Simulation summary

| Formula | Symmetry | Case | Method | Remark | Result | expt. |
|---|---|---|---|---|---|---|
| ScAlSi2O7 | C2 | - | r²SCAN | - | mean bond length between the Sc site and its 6 nearest neighbours 2.158 Å | - |
| ordered In0.4Ga0.6As | I-4m2 | - | PET-MAD-S 1.6+D3(BJ) (machine-learned potential) | - | heat of formation -0.39 eV atom⁻¹ | - |
| La6LuScO2 | Fm-3m | -0.5% biaxial strain in the (001) plane | r²SCAN | without LO-TO splitting | ω_max(Γ) 316 cm^-1 | - |
| ordered In0.25Al0.75Se | P63mc | - | revTPSS | - | calculated band gap E_g 1.19 eV | - |
| BaB2ZrS3O3 | P1 | - | HSE | without LO-TO splitting | ω_max(Γ) 1261 cm^-1 | - |
| HfTi2Re | Immm | - | r²SCAN | - | V/N 17.6 Å^3/atom | - |
| ScCo2In | Fm-3m | - | GGA-PBEsol | - | elastic tensor component C44 95.04 GPa; polycrystalline Poisson's ratio ν (Hill average) 0.268; longitudinal wave velocity of the polycrystalline aggregate 5.682 km s⁻¹; polycrystalline transverse sound velocity 3.199 km s⁻¹; θ_D from the mean sound velocity 436.7 K | - |
| LiScC | F-43m | +2% uniaxial strain along [111], other dimensions held | PET-OMat-S (machine-learned potential) | - | elastic strain energy 2.431 meV atom⁻¹; σ_uniaxial (tensile > 0) 3.066 GPa | - |
| gamma-indium(II) selenide | - | +1.5% uniaxial strain along [1-100] | B3LYP | - | calculated band gap E_g 1.22 eV | unstrained InSe (rhombohedral, R3m): band gap = 1.32 eV (indirect) |
| KLiCdTe2 | I-4m2 | - | HSE | - | heat of formation -0.98 eV atom⁻¹ | - |
| LuNi4Al | F-43m | - | PET-OMat-S (machine-learned potential) | without LO-TO splitting | ω_max(Γ) 351 cm^-1 | - |
| SrPbZn2O2S2 | P3m1 | - | HSE03 | - | calculated minimum direct band gap 3.211 eV | - |
| ordered ZnS0.8Se0.2 | R3m | - | HSE03 | - | electron band mass 0.18 m0 | - |
| LaGa3Al | I4mm | - | r²SCAN | - | ρ 6.016 g/cm^3; average nearest-neighbor distance ⟨d_NN⟩ 2.707 Å; lattice parameter a 4.518 Å; cell length c 10.14 Å; d_avg (Ga site to first-shell neighbours) 2.596 Å | - |
| Pb4CdSTe4 | R3m | +1.2% shear strain between [11-20] and [1-100] | GGA-PBEsol | - | calculated minimum direct band gap 0.566 eV | - |
| Sr5Mg | P4/mmm | - | GGA-PBEsol | - | heat of formation -0.01 eV atom⁻¹ | - |
| Zr6AgIn | Pm-3 | - | LDA | - | V/N 20.3 Å^3/atom | - |
| In2PbBi2 | C2/m | - | GGA-PBEsol | doubtful | density of states within about 0.2 eV of the Fermi energy 0.378 states/eV per atom | - |
| ordered WNbSi3.5Ge0.5 | I4mm | - | r²SCAN | - | minimum optical phonon frequency ω_min at the Γ point (imaginary modes negative) 153.4 cm^-1 | - |
| NaScPb2O6 | R3 | - | GGA-PBEsol | - | calculated minimum direct band gap 1.124 eV | - |
| Ca6SnS8 | Fm-3m | - | RS-DDH | - | calculated minimum direct band gap 2.632 eV | - |
| ordered TiVGe0.5Si0.5 | P4mm | - | r²SCAN | - | ρλ along the c-axis 19.34 10⁻¹⁶ Ω m² | - |
| KYPo2 | P63/mmc | - | PET-MAD-S 1.6 (machine-learned potential) | - | Hill-averaged shear modulus G_H 16.83 GPa; VRH-averaged elastic modulus E 42.63 GPa; elastic tensor component C11 54.72 GPa; elastic tensor component C12 21.70 GPa; elastic tensor component C13 18.75 GPa; elastic tensor component C33 47.02 GPa | - |
| Ta3Nb3Ru2 | I4mm | - | HSE | - | calculated band gap E_g 0.00 eV | - |
| SrBi2SnO6 | R3 | at 4 GPa | r²SCAN | - | V/N 14.9 Å^3/atom | - |
| ordered Sc0.6Al0.4N | Immm | - | GGA-PBEsol | - | calculated band gap E_g 0.53 eV | - |
| InB4NSb4 | R3m | - | r²SCAN | - | density of states within about 0.2 eV of the Fermi energy 0.058 states/eV per atom | - |
| ordered In0.4Al0.6P0.8Sb0.2 | R3m | +1% biaxial strain in the (11-20) plane | LDA | - | V/N 24.1 Å^3/atom | - |
| NaLiSe | R-3m | - | SCAN0 | - | V/N 20.2 Å^3/atom | - |
| SeTe2 | P1 | +1% biaxial strain in the (001) plane, other dimensions held | HSE06+D3 | - | calculated band gap E_g 1.12 eV | - |
| TiMoGe2Si2 | Amm2 | -1% uniaxial strain along [001] | LDA | - | V/N 14.0 Å^3/atom | - |
| AgPbTeF | P4/nmm | at 1.5 GPa | GGA-PBEsol | without LO-TO splitting | ω_max(Γ) 232 cm^-1 | - |